{"formula": "Ca2V2O7(O2)", "sg": "#15", "xc": "r2SCAN", "dE_g/dP [meV/GPa]": -30.5, "calculated band-gap deformation potential dE_g/d ln V [eV]": 1.27, "calculated direct-gap volume deformation potential aV [eV]": 1.18, "logarithmic volume derivative of the magnetic moment": 0.02, "K [GPa]": 41.5}
{"formula": "Ba3LaIrO6", "sg": "#167", "xc": "r2SCAN", "dE_g/dP [meV/GPa]": 14.4, "calculated band-gap deformation potential dE_g/d ln V [eV]": -1.49, "calculated direct-gap volume deformation potential aV [eV]": -1.96, "K [GPa]": 103}